isolated neutral Na–La atom pair, lowest state found, referenced to the free atoms by scalar-relativistic LDA (remark: not checked against measurements) => interaction potential at an internuclear distance of 0.2 Å 10756.3 eV, interaction potential at an internuclear distance of 0.25 Å 6622.6 eV, interaction potential at an internuclear distance of 0.3 Å 4393.1 eV, interaction potential at an internuclear distance of 0.35 Å 3028.0 eV, interaction potential at an internuclear distance of 0.4 Å 2125.4 eV, interaction potential at an internuclear distance of 0.45 Å 1530.2 eV
bare Ru(0001), Cl atom (in Cl4W; bonded to W, and to Ru of the surface; one of 3 alike) of the adsorbed product of the step WCl5 → WCl4* + Cl*, coverage 0.99 per nm² by RPBE ΔSCF on r2SCAN+rVV10 geometries (remark: its lab check passed, but had no case like this; the product may have lower forms) => binding energy of the Cl 2p3/2 photoemission line (zero at the Fermi level, calibrated using one measured line) 198.91 eV
4H-SiC, $\mathrm{Ge_{Si}}$ defect, polytype 4H, site Si_h, charge state 0 by HSE06 => on-site spring constant k$_{min}$ of germanium in the most compliant direction 25.5 eV/Å², on-site IFC of Ge (intermediate axis) 26.3 eV/Å², on-site spring constant k$_{max}$ of germanium in the direction of greatest stiffness 26.3 eV/Å²
the gas-phase ligand exchange MoO2Br2 + Si2H6 → MoH(O)2Br + SiH3SiH2Br by transition-state theory with Eckart tunneling on ωB97M-V//ωB97X-D3(BJ) (remark: not checked against measurements) => log₁₀ of the rate coefficient in cm³ molecule⁻¹ s⁻¹ at 100 °C in the high-pressure limit -30.1, log₁₀ of the rate coefficient in cm³ molecule⁻¹ s⁻¹ at 200 °C in the high-pressure limit -26.8, log₁₀ of the rate coefficient in cm³ molecule⁻¹ s⁻¹ at 300 °C in the high-pressure limit -24.6, log₁₀ of the rate coefficient in cm³ molecule⁻¹ s⁻¹ at 400 °C in the high-pressure limit -23.1
reaction of aqueous OH⁻ with SiH$_2$(SiH$_3$)-F (a cluster model of Si after halogen etching) that breaks the Si-F bond, microsolvated by 3 extra waters, 1 mol/L etchant, associative route by PBE0-D3(BJ)/SMD//B3LYP-D4 (remark: this method missed its lab check; the change with temperature is unreliable; rough, as its top isn't a saddle) => decadic logarithm of the Eyring–Polanyi rate per bond in s⁻¹ at 80 °C with etchant at 1 mol dm⁻³ 6.4
Ru_2/α-cristobalite SiO$_2$(101) with 4.9 single Si–OH groups per nm², most favorable lying-down configuration by r2SCAN+rVV10 (remark: the flat form isn't level) => minimum Ru–Ru distance within the cluster 2.13 Å, d$_{min}$(O_surf) 2.24 Å, net Bader charge of the cluster 0.09 e, sum of the Hirshfeld spin moments of the cluster atoms 4.0 μB, binding energy of the cluster to the surface, relative to the free cluster in the same frozen geometry (positive if bound) 1.25 eV
Hf–O bond cleavage in Hf(OH)$_3$-OHf(OH)$_3$ (HfO$_2$ cluster model) by HF$_2$⁻ and NH$_4$⁺ in aqueous solution, 1 M pre-complexed etchant, +3 explicit H2O, new metal-ligand bond forms first by r2SCAN-D4/SMD//B3LYP-D4 (remark: this method missed its lab check; the change with temperature is unreliable; the metal has fewer neighbors than in many solids, so may react far more easily than its film; the metal may hold too few waters; ωB97M-V's barriers on metals are below measured ones; forms with a further bridge, which can be much lower, were left out) => log10 of the Eyring rate constant per bond (s⁻¹) at 80 °C and 1 M preassociated etchant 1.0
organosilica glass (SiCOH) with equimolar CH3 and Si (model composition Si$_{22}$C$_{22}$O$_{33}$H$_{66}$), reaction Si-CH3 + NH3 → Si-NH2 + CH4 of one molecule with one Si-CH3 bond, for one representative 1.84 Å Si–C bond, attacked Si coordinated by 3 O and 1 C, leaving C by 3 H and 1 Si, at 109°, 111° and 113° to the breaking bond by r2SCAN+rVV10 (remark: barely checked against measurements; the glass is a bond-switching model; probably about 0.2 eV too low, to judge by coupled cluster on molecules) => ΔE‡ (relative to the separated gas molecule and glass) 2.25 eV
gas-phase reaction MgCp(NHMe) → MgCp + NHMe by PBE0-D3(BJ) => d(Mg-N) to the leaving ligand in the reactant 1.892 Å, total Wiberg-Mayer bond index to the leaving ligand 0.45, relaxed bond stiffness (inverse compliance) of the bond being cleaved 265 N/m, total Bader charge of the departing ligand in the reactant complex -0.84 e, electronic dissociation energy with fragments kept at their geometries in the reactant 301 kJ/mol
vacancy-compensated Dy-doped Pca2₁ ZrO$_2$, Dy on 6.25% of cation sites and vacancies on 1.56% of O sites, σ = 0, Zr$_{30}$Dy$_2$O$_{63}$ SQS (one configuration), homogeneous P reversal through Pbcm, O anions traversing the metal planes by r2SCAN+rVV10 (remark: this method missed its lab check; real films switch at far lower fields) => intrinsic E$_c$ from the steepest slope of the path (forward) 15.2 MV/cm, intrinsic E$_c$ from the steepest slope of the path (backward) 13.9 MV/cm
V adatom on free-standing graphene with a 21.8° tilt grain boundary of pentagon-heptagon pairs by RPBE on r2SCAN+rVV10 geometries (remark: not checked against measurements; assumes that the spin changes freely) => barrier to cross the sheet from its landing position 3.87 eV
Zn$_2$SnO$_4$ (P4$_1$22, tetragonal), $\mathrm{Cl_{i}}$ defect by HSE06 (remark: a lower state may be missing; a further charge may be stable; this method missed its lab check) => lowest thermodynamically stable charge state -1 e
amorphous In-Ga oxide (In:Ga = 3:1), O atom (bonded to 4 In; to 3 In without the defect; 2.69 Å from the defect) at interstitial H (charge -1; as H on metal; nearest metals In at 1.8 Å, In at 2.1 Å, In at 3.1 Å, In at 3.5 Å and In at 3.7 Å) by LAK on r2SCAN geometries (remark: such values missed their lab check; a learned potential made the glass; usually not the lowest form at this charge) => ¹⁷O C_Q 2.35 MHz
(0001) surface of β-Si$_3$N$_4$ with NH$_2$ and NH coverages of 6.0 and 6.0 nm⁻², surface N atom (bonded to 3 H and Si; donating an H bond to I, donating an H bond to N; level with the adsorbate-free surface's top heavy atom) beside reacted HI (split into I (with no bond to the surface) and H (on N)), adsorbed at an areal density of 0.67/nm² by r2SCAN+rVV10 (remark: other products may be lower) => d$_{min}$(N–H) 1.02 Å, length of the longest nitrogen–hydrogen bond 1.06 Å, N-Si bond distance 1.83 Å, H···N distance of the donated hydrogen bond 1.78 Å, H···I distance of the donated hydrogen bond 2.35 Å
single Al adatom on freestanding graphene with a trivacancy (V3) by RPBE on r2SCAN+rVV10 geometries (remark: the same calculation in r2SCAN+rVV10 missed its lab check) => E$_b$ at the lowest-energy site, relative to the free atom (positive = bound) 5.06 eV, energy of the transition state for crossing the sheet, with the free atom as zero -4.78 eV, lowest-energy-site energy with respect to an adatom on the pristine monolayer -4.41 eV, energy of the penetration transition state referenced to the adatom on the pristine sheet -4.13 eV
single O atom inserted into amorphous Mo$_2$C, single cell, lowest-energy site, Mo neighbors at 2.03, 2.05, 2.09 and 2.10 Å by r²SCAN (remark: a learned potential made the glass) => oxygen vibrational wavenumber in the fixed host (lowest of three modes) 377 1/cm, second-highest of the three vibrational frequencies of O in the frozen host 550 1/cm, ω$_{max}$ of the three O vibrational modes in the frozen-host approximation 632 1/cm
loss of one F atom from adsorbed SiH$_2$F$_2$ to the Mo(110) surface, leaving SiH$_2$F* and F* by optB88-vdW//rev-vdW-DF2 (remark: the same calculation in rev-vdW-DF2 missed its lab check; it probably has a faster way to split) => E$_{TS}$ − E$_{IS}$, with the adsorbed reactant as initial state 0.51 eV, transition-state energy relative to the gas-phase reactant -1.46 eV
Ge (Fd$\bar{3}$m, cubic), Pd_i at the (111) ESF, 0 charge state, referenced to its preferred site in the bulk by HSE06 on r2SCAN geometries (VASP) (remark: not checked against measurements) => segregation energy at a site with 6 germanium neighbours, 1.8 Å from the fault centre -0.086 eV, segregation energy at a site with 6 germanium neighbours, 4.7 Å from the fault centre -0.087 eV
lone nickel adatom on suspended monolayer 1H-MoTe$_2$ with a molybdenum monovacancy, adatom at its adsorption site, supercell with 62 sheet atoms by HSE06+rVV10 on r2SCAN+rVV10 geometries (remark: the spin state depends on the k-mesh) => absolute HOMO level on the vacuum scale, atom side -5.10 eV, lowest unoccupied eigenvalue aligned to the electrostatic vacuum potential on the atom's side -4.33 eV
bare NiSi(010), in the setting Pnma, whose b is the shortest axis versus amorphous SiO2 with 4.1 OH per nm², initial uptake of tricarbonyl(trimethylenemethane)ruthenium after the inhibitor (dimethylamino)trimethylsilane (100 Pa; a layer with a one-molecule gap in each cell wherever it stays, which leaves NiSi(010) with none), P$_{prec}$ = 10 Pa by transition-state theory on r2SCAN+rVV10 (no better than guessing on published processes) (remark: this method missed its lab check on sticking probabilities; first steps on ideal surfaces, not a film's selectivity; one patch of a glass that a learned potential made; the reference surface relaxed to a lower form; the slab has a lower form; this approach missed its lab check on selectivity; uptake on NiSi(010) may be too high; uptake on SiO2 is rough) => log10 of the uptake rate ratio, NiSi(010) versus SiO$_2$, 150 °C 18.1
wz-Al$_{0.67}$Sc$_{0.33}$N with a cation-site B concentration of 16.7%, stress-free, Al$_{24}$Sc$_{16}$B$_8$N$_{48}$ SQS supercell, one configuration, monodomain by r2SCAN+rVV10 (remark: this method missed its lab check) => piezo coefficient d33 21.3 pm/V, piezo coefficient d31 -7.4 pm/V, piezo coefficient d15 -1.8 pm/V, thin-film piezoelectric coefficient d33,f along c, substrate-clamped 12.19 pm/V
W (110), bare, reaction Mo(MeCp)(CO)2(NO) → O* + C8H7MoNO2* (Mo(MeCp)(CO)2(NO) = dicarbonyl(methylcyclopentadienyl)(nitrosyl)molybdenum) at a full inhibitor layer of acetylacetone (enol) (bound by Hacac → C5H7O2* + ½ H2; 2.7 per nm²), supercell area 1.48 nm², p$_{gas}$ = 10 Pa by transition-state theory on r2SCAN+rVV10 (remark: not checked against measurements; a spectator ligand has slipped on or left its metal; from a constrained structure, not a true saddle; the top may be a constrained point on the way into the layer; with estimated vibrations) => log10 of the backward rate constant (s⁻¹) at 250 °C -5.6
amorphous Ta$_2$O$_5$ film surface with an areal OH density of 4.7/nm², reaction OH* + BuSH → SBu* + H2O (BuSH = butanethiol), cell footprint 1.27 nm² by HSE06-D3(BJ)//r2SCAN+rVV10 (remark: r2SCAN+rVV10 missed its lab check on barriers; a lower path may exist; one patch of a glass that a learned potential made; the slab has a lower form) => activation energy E$_a$ referenced to the adsorbed state 1.10 eV, E$_{TS}$ − E(separated reactants) -0.27 eV
PtAl$_2$ (Fm$\bar{3}$m, cubic), 0.2 at% Pt above stoichiometry by r2SCAN + transition-state theory with r2SCAN vibrations (remark: this method missed its lab check on diffusion in compounds; a lower path may exist) => -d ln D/d(1/k$_{BT}$) at 300 °C, D being the net-transport (not tracer) diffusivity of Al 2.17 eV, base-10 logarithm of the net-transport diffusion coefficient of aluminum, as distinct from its tracer value, in cm²/s at 100 °C -29.9, base-10 logarithm of the net-transport diffusion coefficient of aluminum, as distinct from its tracer value, in cm²/s at 300 °C -19.7, base-10 logarithm of the net-transport diffusion coefficient of aluminum, as distinct from its tracer value, in cm²/s at 400 °C -16.8, pre-exponential term D$_0$ of Al diffusion (net transport, not tracer) 0.3 cm²/s, activation volume for net-transport (non-tracer) diffusion of Al -0.82 atomic volumes
gaseous W(C6H6)(CO)3⁺, doublet, cation of: (benzene)tricarbonyltungsten by ωB97X-D3(BJ) => Hirshfeld charge of the tungsten atom 0.21 e, Hirshfeld charge on the benzene ligand 0.59 e, lowest carbonyl ligand Hirshfeld charge q(CO) 0.06 e, most positive carbonyl ligand charge (Hirshfeld) 0.07 e, Hirshfeld N$_α$ − N$_β$ for the W atom 0.59, Hirshfeld spin population on the benzene ligand 0.13
gaseous GeF⁺, singlet, cation of: fluorogermylidyne radical by ωB97X-D3(BJ) => interatomic distance d(Ge-F) 1.678 Å
clean (100) surface of TiN, reaction Ru(EtCp)2 → C14H17Ru* + H* (by C-H scission, on the surface's metal atoms; Ru(EtCp)2 = bis(ethylcyclopentadienyl)ruthenium) at a full inhibitor layer of dichlorodimethylsilane (bound by SiMe2Cl2 → SiC2H6Cl* + Cl*; 1.7 per nm²), less one molecule per cell,, supercell area 1.78 nm², p$_{gas}$ = 10 Pa by transition-state theory on rev-vdW-DF2//r2SCAN+rVV10 (remark: not checked against measurements; assumes that the H is carried off; from a constrained structure, not a true saddle; its electronic state is in doubt; other bonds change too; with estimated vibrations) => log10 of the net rate per site in s⁻¹ at 150 °C, ignoring competing reactions 0.3, log10 of the net rate per site in s⁻¹ at 250 °C, ignoring competing reactions 0.1, log10 of the net rate per site in s⁻¹ at 350 °C, ignoring competing reactions -0.1
zinc-blende SiGe, $\mathrm{Br_{i}}$ defect, alloy with ordered site occupancies, in the most stable geometry found along its diffusion pathway by DD-r2SCAN (remark: a rival form or path lies close; not checked against measurements) => defect relaxation volume in charge state +1 at E$_F$ = E$_{VBM}$ 28.4 Å³, relaxation volume ΔV$_{rel}$ of the +1 charge state, Fermi energy at the conduction band edge 25.7 Å³
glassy In$_2$O$_3$, O atom (neighbours In at 2.08 Å (which has 5 O), In at 2.12 Å (6 O), In at 2.14 Å (6 O)), defect-free, melt-quenched sample 2 by HSE06 ΔSCF on r2SCAN geometries (remark: not checked against measurements; a learned potential made the glass) => ΔE$_B$(O 1s) with respect to the pristine-film O average -0.05 eV
pseudomorphic V/Pd(110), 2 atomic layers thick by r2SCAN+rVV10 (remark: the slab's magnetism may be an artefact) => electron work function 3.90 eV, minimum first-layer–substrate Pd distance 2.60 Å, mean Bader charge per first-layer atom 0.59 e, surface-layer spin moment per atom, magnitude, from Hirshfeld analysis 2.48 μB, top-layer d-band centroid relative to the Fermi energy 0.91 eV
a-SiOCN containing 11 at.% H (Si$_{40}$O$_{40}$N$_{18}$C$_{10}$H$_{14}$ cell), reaction Si-N + HCl → Si-Cl + H-N of one molecule with one Si-N bond, cleavage of one 1.69 Å bond selected for a low-lying TS, attacked Si coordinated to 2 O and 2 N, departing N to 1 H and 2 Si at 117° and 135° relative to the cleaved bond by r2SCAN+rVV10 (remark: this method missed its lab check on reaction energies; the glass is a bond-switching model; the attacked bond doesn't fully break) => Gibbs free energy of reaction at 25 °C with each gas at 1 bar 0.12 eV, Gibbs free energy of reaction at 400 °C with each gas at 1 bar 0.71 eV, Gibbs free energy of reaction at 900 °C with each gas at 1 bar 1.47 eV
bare monoclinic-phase HfO$_2$ ($\bar{1}$11) substrate, Cl atom (bonded to Al, and to Hf of the surface) of intact adsorbed AlMe2Cl, adsorbed at an areal density of 0.76/nm² by r2SCAN ΔSCF on r2SCAN+rVV10 geometries (remark: not checked against measurements) => core-level Cl 2p3/2 binding-energy shift (relative to Cl bonded to Al in gaseous AlMe2Cl) -1.04 eV, initial-state part of the Cl 2p3/2 shift (relative to Cl bonded to Al in gaseous AlMe2Cl) 0.44 eV, final-state (screening) part of the Cl 2p3/2 shift (relative to Cl bonded to Al in gaseous AlMe2Cl) -1.48 eV